1. KCd2InTe3Se in No. 8: GGA-PBEsol (remark: doubtful: the cell and its end members may not have kept one structure) E_mix (ref. KCd2InSe4 and KCd2InTe4, both I-42m) -8.039 meV per atom